Crystal; Space group; Theory; Energy of mixing ΔE_mix (reference states: TiCo4Cu and TiCo4Ni, both in space group F-43m) [meV/atom]
Ti2Co8CuNi; P-4m2; EAM (force field); -0.048